DFT results

AuAsSe (P21/m), at 4.5 GPa | DFT-r2SCAN | lattice constant a: 3.901 Å | lattice parameter b: 3.715 Å | unit-cell edge length c: 8.106 Å | density ρ: 9.926 g/cm³ | average nearest-neighbor distance: 2.552 Å | volume strain εV: -6.144 %
Fe₃As₂O₈ (P1̄), +1% (001) biaxial strain | DFT-HSE06 | lattice constant a: 5.257 Å | lattice parameter b: 5.461 Å | unit-cell edge length c: 6.743 Å | density ρ: 4.376 g/cm³ | average nearest-neighbor distance: 1.753 Å | shortest As–neighbor distance in the first coordination shell: 1.667 Å
Ge₃SeTe₂ (P3̄m1) | DFT-r2SCAN | lattice constant a: 4.144 Å | unit-cell edge length c: 10.10 Å | density ρ: 6.104 g/cm³ | average nearest-neighbor distance: 2.906 Å
SbSeCl (P2₁/m) | rVV10 | lattice constant a: 6.050 Å | lattice parameter b: 4.072 Å | unit-cell edge length c: 7.050 Å | density ρ: 4.516 g/cm³ | average nearest-neighbor distance: 2.815 Å
U-Sn compound USn (R3̄m), uniaxial strain ε = +1.6% along [0001] | DFT-PBEsol | lattice constant a: 3.074 Å | unit-cell edge length c: 16.81 Å | density ρ: 12.93 g/cm³ | average nearest-neighbor distance: 3.074 Å | shortest Sn–neighbor distance in the first coordination shell: 3.074 Å | maximum first-shell bond length around tin: 3.316 Å
Ca-Ag compound Ca₂Ag (I4/mcm) | DFT-r2SCAN | lattice constant a: 7.488 Å | unit-cell edge length c: 6.671 Å | density ρ: 3.338 g/cm³ | average nearest-neighbor distance: 3.226 Å | shortest distance between silver and a neighbouring atom: 3.226 Å
gadolinium iron gallium boride (GdFe₉Ga₄B) (I4/mcm) | PBE+U | lattice constant a: 8.404 Å | unit-cell edge length c: 11.51 Å
Al-Y compound Al₂Y₃ (P4/mmm), under an applied pressure of 6 GPa | DFT-r2SCAN | lattice constant a: 3.502 Å | unit-cell edge length c: 19.01 Å | density ρ: 4.566 g/cm³ | average nearest-neighbor distance: 3.084 Å | avg. NN distance at the Al site (8 neighbors): 3.044 Å [measured: Al2Y3 (phase not stated) at ambient pressure: density 4.101 g/cm³ (X-ray density)]